At the DFT-PBE level, a neutral zinc monovacancy (site 2 of 5) in MgZn₅O₆ in Cm (36-atom host supercell, chemical potentials taken from the elemental phases) shows a formation energy of 5.38 eV.

According to DFT (LDA), a neutral selenium monovacancy in Tl₂Ga₂SeTe₃ in Fmm2 (32-atom host supercell, chemical potentials taken from the elemental phases) has a formation energy of 2.22 eV.

At the WC level, a neutral magnesium monovacancy in MgGeO₃ ilmenite (40-atom host supercell, chemical potentials taken from the elemental phases) (remark: doubtful: it includes the strain energy of another functional's geometry) shows a formation energy of 9.27 eV.

According to TPSS, a neutral indium-on-gallium antisite defect (site 2 of 3) in InGa₃Al₂N₆ in P3m1 (36-atom host supercell, chemical potentials taken from the elemental phases) (remark: doubtful: it includes the strain energy of another functional's geometry) has a formation energy of 1.70 eV.

According to DFT-PBE, a neutral tin monovacancy (site 2 of 2) in SnO₂ in Cmmm ((110) biaxial strain ε = -2.4%, 24-atom cell, O-rich limit) (remark: doubtful) has a formation energy of 6.76 eV.

At the DFT-PBE level, a neutral chlorine monovacancy in Cs₂PdCl₄ in P4/mmm (28-atom host supercell, chemical potentials taken from the elemental phases) shows a formation energy of 2.29 eV.

At the DFT (LDA) level, a neutral molybdenum-on-tungsten antisite defect (next to 2 S and 4 Se) in WMoS₂Se₂ in Cm (24-atom host supercell, chemical potentials taken from the elemental phases) (remark: doubtful: it includes the strain energy of another functional's geometry) shows a formation energy of -0.33 eV.

According to DFT-r2SCAN, a neutral Ga-on-As antisite (next to 3 Ga and 1 In) in In4Ga2P3As3 in P1 (24-atom cell, from the pure elements) (remark: doubtful) has a formation energy of 1.94 eV.

According to DFT-r2SCAN, a neutral tin-on-lead antisite defect (next to 4 S and 2 Se) in Pb₂Sn₄S₃Se₃ in Pm (24-atom host supercell, chemical potentials taken from the elemental phases) (remark: doubtful: it includes the strain energy of another functional's geometry) has a formation energy of 0.49 eV.

According to DFT-PBEsol, a neutral boron interstitial defect in hcp Cu in P6₃/mmc (36-atom host supercell, chemical potentials taken from the elemental phases) (remark: doubtful) has a formation energy of 1.68 eV.

According to DFT-PBEsol, a neutral Si-on-Co antisite (next to 7 Si and 1 V) in VCoNiSi3 in R3m (36-atom cell, from the pure elements) has a formation energy of 2.53 eV.

At the DFT-PBEsol level, a neutral oxygen interstitial defect in CuAu-ordered GaP₀.₅As₀.₅ in P4̄m2 (32-atom host supercell, chemical potentials taken from the elemental phases) (remark: doubtful: it includes the strain energy of another functional's geometry) shows a formation energy of -1.06 eV.

According to PBE+D3, a neutral bismuth monovacancy in BiSbTe₃ in R3m (35-atom host supercell, chemical potentials taken from the elemental phases) (remark: doubtful: it includes the strain energy of another functional's geometry) has a formation energy of 1.65 eV.

According to DFT-r2SCAN, a neutral iron-on-tin antisite defect in Fe₃Sn in Fm3̄m (Sn-rich environment, 32 atoms per supercell) (remark: doubtful: it includes the strain energy of another functional's geometry) has a formation energy of -1.60 eV.

According to SevenNet-0 (machine-learned potential), a neutral mercury-on-magnesium antisite defect in ordered Mg₀.₅Hg₀.₅F₂ in Cmmm (-0.8% equibiaxial strain parallel to (100) ({110} of the underlying tetragonal lattice), 24-atom simulation cell, pure elements as reservoirs) has a formation energy of 6.32 eV.

At the MACE-MPA-0 (machine-learned potential) level, neutral interstitial hafnium in monoclinic HfO₂ in P2₁/c (O-rich environment, 24 atoms per supercell) shows a formation energy of 16.71 eV.

At the LAK level, a neutral gallium monovacancy in InGa₂N₃ in I4̄m2 (30-atom host supercell, chemical potentials taken from the elemental phases) (remark: doubtful: it includes the strain energy of another functional's geometry) shows a formation energy of 7.33 eV.

At the PET-OMat-S (machine-learned potential) level, a neutral indium-on-phosphorus antisite defect (site 6 of 8) in ordered In₀.₃₇₅Al₀.₆₂₅P in Cm (32-atom host supercell, chemical potentials taken from the elemental phases) shows a formation energy of 3.41 eV.

According to r2SCAN+D3(BJ), a neutral magnesium-on-hafnium antisite defect in CaMgHf₂P₄ in P4/mmm (64-atom host supercell, chemical potentials taken from the elemental phases) has a formation energy of 2.38 eV.

According to PET-OMAD-S+D3(BJ) (machine-learned potential), a neutral sulfur-on-tungsten antisite defect (site 2 of 2) in ordered W₀.₇₅Mo₀.₂₅S₂ in Imm2 (24-atom host supercell, chemical potentials taken from the elemental phases) has a formation energy of 5.22 eV.

According to DFT-PBEsol, a neutral carbon monovacancy in Ti₃CN₂ in I4/mmm (30-atom host supercell, chemical potentials taken from the elemental phases) has a formation energy of 0.98 eV.

At the DFT-PBEsol level, a neutral boron interstitial defect in rock-salt ZrN (N-rich environment, 32 atoms per supercell) (remark: doubtful) shows a formation energy of 3.93 eV.

According to DFT (LDA), a neutral gallium-on-arsenic antisite defect in CuAu-I Ga₀.₅Al₀.₅As (32-atom host supercell, chemical potentials taken from the elemental phases) has a formation energy of 2.63 eV.

At the PET-OMAD-S (machine-learned potential) level, a neutral Zn-on-Ti antisite in TiZnGa2 in P4/mmm (32-atom cell, from the pure elements) shows a formation energy of 2.47 eV.

At the MACE-MPA-0 (machine-learned potential) level, a neutral Sn vacancy in SnGeO4 in Cmmm (24-atom cell, from the pure elements) shows a formation energy of 10.28 eV.

At the PET-MAD-S 1.6 (machine-learned potential) level, neutral interstitial potassium in KAu₄Sn₂ in I4/mcm (28-atom host supercell, chemical potentials taken from the elemental phases) shows a formation energy of 0.22 eV.

At the PET-OMat-S+D3(BJ) (machine-learned potential) level, neutral interstitial magnesium in ordered Mg₀.₂₅Zn₀.₇₅O in P3m1 (-2% biaxial (0001) strain, 32-atom supercell, elemental reference states) shows a formation energy of 1.34 eV.

According to SCAN, a neutral silicon monovacancy (site 2 of 5) in SnSi₅ in P3m1 (Sn-rich environment, 24 atoms per supercell) (remark: doubtful: it includes the strain energy of another functional's geometry) has a formation energy of 3.71 eV.

At the WC level, a neutral oxygen interstitial defect in fcc La in Fm3̄m (36-atom host supercell, chemical potentials taken from the elemental phases) (remark: doubtful: it includes the strain energy of another functional's geometry) shows a formation energy of -5.57 eV.

At the PET-MAD-S 1.6+D3(BJ) (machine-learned potential) level, a neutral tellurium monovacancy (site 4 of 5) in BiSb₃SeTe₅ in Cm (30-atom host supercell, chemical potentials taken from the elemental phases) shows a formation energy of 1.90 eV.

At the PET-OMat-S (machine-learned potential) level, a neutral nitrogen monovacancy (site 3 of 6) in ScGa₂Al₃N₆ in Cm (36-atom host supercell, chemical potentials taken from the elemental phases) shows a formation energy of 4.07 eV.

According to optB88-vdW, a neutral hydrogen interstitial defect in TaMoC₂ in P6̄m2 (36-atom host supercell, chemical potentials taken from the elemental phases) (remark: doubtful: it includes the strain energy of another functional's geometry) has a formation energy of -0.20 eV.